Computed values

At the HSE06 level, a defect pair of a substitutional magnesium impurity and a substitutional oxygen impurity (Mg_C–O_C) in C in Fd3̄m (charge 0, spin 1, about Cs symmetry, nucleus: C with 3 C at 1.48 to 1.51 Å and 1 Mg at 1.83 Å, 3.23 Å from the atom with the most spin, mean of 2 alike) (remark: the ground state is unsure) shows a ¹³C hyperfine A-tensor eigenvalue closest to zero of 3.46 MHz, an A(¹³C) principal value (second largest in magnitude) of 3.83 MHz, a largest-magnitude principal component of the carbon-13 HFC tensor of 25.7 MHz and a core polarisation term of the ¹³C isotropic HFCC of -8.36 MHz.